SevenNet-0 (machine-learned potential) gives orthorhombic Ni3CN (No. 63) a ΔH_f of 0.42 eV/atom. r²SCAN+SOC predicts that the (10-10) surface of ZrPo (P63/mmc) (13.0 Å film) has an electron work function of 3.58 eV. HSE06 predicts that a N atom occupying a C lattice site (N_C) in cubic V3Al2C (No. 213) (1 of 4 replaced) has a substitution energy of -1.21 eV. r²SCAN gives the (0 0 1) orthorhombic Ti3W surface (No. 63) (4.4 Å thick film) an electron work function of 4.05 eV. r²SCAN+D3(BJ) predicts that a sheet of ScClI2 (C2/m) (1 layer) has an IP of 6.70 eV. HSEsol gives Y3Mn4Sn4 (Immm) an electronic DOS in a window of about ±0.4 eV centered on the Fermi energy of 0.426 states/eV per atom, an electron spin polarization in an energy window around E_F of -57.82 % and a highest spin moment of any atom of 4.265 μB. r²SCAN+D3(BJ)-ATM predicts that a neutral Rh-on-Ge antisite (9-fold site) in BaRh6Ge4 (P-6m2) (33-atom cell, from the pure elements) has a formation energy of 4.06 eV. AM05 predicts that triclinic GaSn7Si6Ge10 (No. 1) (near configuration) (remark: doubtful) has an electronic DOS in a window of about ±0.4 eV centered on the Fermi energy of 0.128 states/eV per atom.